Calculated properties

Q: What does r2SCAN give for BeH6Rb2Sr (P21)?
A: The E_form is -0.42 eV atom⁻¹.

Task: estimate the r2SCAN+rVV10 result for As3Co2Ta (Pn-3m).
Answer: E_form -0.11 eV atom⁻¹

Q: What does r2SCAN+U give for O24Re3Sr8Ti5 (P-1)?
A: The E_form is -3.07 eV atom⁻¹.

Task: estimate the r2SCAN+U result for CuF2MnO4Sb (Pna21).
Answer: E_form -1.80 eV atom⁻¹

Task: estimate the PBEsol result for CoMgPd5V (P4/mmm).
Answer: E_form -0.37 eV atom⁻¹

Task: estimate the r2SCAN result for rock-salt indium(III) nitride.
Answer: E_form 0.07 eV atom⁻¹
As measured, InN (wurtzite, P63mc) has a formation enthalpy of -0.0912 eV/atom (298 K).

Q: What does r2SCAN give for N6Ta3Ti (P-6m2)?
A: The E_form is -1.22 eV atom⁻¹.

Q: What does r2SCAN+rVV10 give for Ag3RuS8 (R-3)?
A: The E_form is -0.24 eV atom⁻¹.

Task: estimate the r2SCAN+rVV10 result for nickel monophosphide (I4/mmm) (no spin).
Answer: E_form -0.37 eV atom⁻¹

Task: estimate the r2SCAN+rVV10 result for HfF4 (P21/c).
Answer: E_form -4.12 eV atom⁻¹
In experiments on HfF4 (monoclinic, C2/c), the formation enthalpy is -461.4 kcal/mol (298 K).

Q: What does r2SCAN give for CaCdSe2 (Pmn21)?
A: The E_form is -1.51 eV atom⁻¹.

Q: What does r2SCAN give for Ca3Sb4Y2 (P41)?
A: The E_form is -1.29 eV atom⁻¹.